{"formula": "U2W3Si4", "sg": "P21/c", "xc": "r2SCAN meta-GGA", "computed band gap including spin-orbit coupling [eV]": 0.00}
{"formula": "NiPd2Sn8", "sg": "P-1", "xc": "r2SCAN meta-GGA", "computed band gap including spin-orbit coupling [eV]": 0.00}
{"formula": "SrIn6Sn2", "sg": "P-3m1", "xc": "r2SCAN meta-GGA", "computed band gap including spin-orbit coupling [eV]": 0.00}
{"formula": "Sn4Te3Se", "sg": "Cmmm", "xc": "HSE06 hybrid DFT", "computed band gap including spin-orbit coupling [eV]": 0.00}
{"formula": "Y5Ir2Bi", "sg": "I4/mcm", "xc": "r2SCAN meta-GGA", "computed band gap including spin-orbit coupling [eV]": 0.00}
{"formula": "InNbTe2", "sg": "P-6m2", "xc": "HSE06 hybrid DFT", "computed band gap including spin-orbit coupling [eV]": 0.00}
{"formula": "NpS3", "sg": "P21/m", "xc": "r2SCAN+rVV10", "computed band gap including spin-orbit coupling [eV]": 0.00}
{"formula": "TlPdSe", "sg": "C2/m", "xc": "r2SCAN+rVV10", "computed band gap including spin-orbit coupling [eV]": 0.00}
{"formula": "Ce2Ir3Ge5", "sg": "Ibam", "xc": "r2SCAN meta-GGA", "computed band gap including spin-orbit coupling [eV]": 0.00}
{"formula": "TaWMo4", "sg": "Cmmm", "xc": "r2SCAN meta-GGA", "computed band gap including spin-orbit coupling [eV]": 0.00}
{"formula": "CaHgSn", "sg": "P63/mmc", "xc": "r2SCAN meta-GGA", "computed band gap including spin-orbit coupling [eV]": 0.00}
{"formula": "MgAl6O10", "sg": "Cm", "xc": "HSE06 hybrid DFT", "computed band gap including spin-orbit coupling [eV]": 4.81}
{"formula": "Sc2US4", "sg": "Cmcm", "xc": "r2SCAN meta-GGA", "computed band gap including spin-orbit coupling [eV]": 0.00}
{"formula": "HfV14W", "sg": "Cmmm", "xc": "r2SCAN meta-GGA", "computed band gap including spin-orbit coupling [eV]": 0.00}
{"formula": "Pd2TeO6", "sg": "P42/mnm", "xc": "HSE06 hybrid DFT", "computed band gap including spin-orbit coupling [eV]": 0.00}
{"formula": "Ba3PI2", "sg": "C2/m", "xc": "r2SCAN+rVV10", "computed band gap including spin-orbit coupling [eV]": 0.00}